Computed values

compound; space group; case; theory; remark; top zone-centre optical mode [cm⁻¹]
ordered Hf0.5Zr0.5STe; Cm, No. 8; (100) biaxial strain, ε = +2%; rVV10; without LO-TO splitting; 285
PdPt2Al3; P4/mmm, No. 123; -; PBEsol; without LO-TO splitting; 331
SiTe2; Ibam, No. 72; -; r2SCAN+D3(BJ); without LO-TO splitting; 413
ordered Mg0.5Hg0.5Se0.75Te0.25; P3m1, No. 156; (0001) biaxial strain, ε = -1%; r²SCAN; without LO-TO splitting; 313